{"formula": "Ca₃Cu₂Ga₉", "sg": "C2/m, No. 12", "case": "neutral vacant Ga site (Va(Ga)) (6-fold site), supercell of 28 atoms", "xc": "r2SCAN+D3(BJ)", "density of states within about 0.4 eV of the Fermi level [states/eV per atom]": 0.264}
{"formula": "Ti₄InSnC₂", "sg": "P-6m2, No. 187", "case": "Mg incorporated on the In sublattice (Mg(In)), 1-in-4 replacement", "xc": "PBEsol", "density of states within about 0.4 eV of the Fermi level [states/eV per atom]": 0.437}
{"formula": "ScPdCuSn", "sg": "F-43m", "case": "neutral H interstitial, 32-atom cell", "xc": "PBEsol", "density of states within about 0.4 eV of the Fermi level [states/eV per atom]": 0.327}
{"formula": "Ag4Sn", "sg": "I4/m", "xc": "SCAN+rVV10", "density of states within about 0.4 eV of the Fermi level [states/eV per atom]": 0.287}
{"formula": "TiPt₃Si₆", "sg": "P3m1, No. 156", "case": "neutral vacant Si site (Va(Si)) (site 5 of 6), supercell of 30 atoms", "xc": "HSE06", "density of states within about 0.4 eV of the Fermi level [states/eV per atom]": 0.312}
{"formula": "Mg₃AgCu₂", "sg": "P4/mmm, No. 123", "case": "neutral C interstitial (Cᵢ), supercell of 24 atoms", "xc": "HISS", "density of states within about 0.4 eV of the Fermi level [states/eV per atom]": 0.241}
{"formula": "YRu4Sn6", "sg": "I-42m", "xc": "MS-B86bl", "density of states within about 0.4 eV of the Fermi level [states/eV per atom]": 0.593}
{"formula": "YZn₆Ga₂", "sg": "P4/mmm, No. 123", "case": "Ti incorporated on the Y sublattice (Ti(Y)), 1-in-4 replacement", "xc": "r2SCAN+SOC", "density of states within about 0.4 eV of the Fermi level [states/eV per atom]": 0.272}